Simulation summary

crystal & system & theory & minimum Wiberg bond order between Ru and a carboxyl O of the ligand & largest Wiberg index of the Ru–O bonds to carboxyl donor atoms & smallest WBI between Ru and a coordinated water molecule & WBI_max(Ru–OH₂) \\
\hline
[Ru(C₂H₃O₂)₃(H₂O)₃](aq) & octahedral, doublet, ligand bound by 3 carboxyl O; ligand, in any protonation state: acetate & ωB97M-V/SMD//B3LYP-D4 with no outer waters & 0.41 & 0.46 & 0.34 & 0.36 \\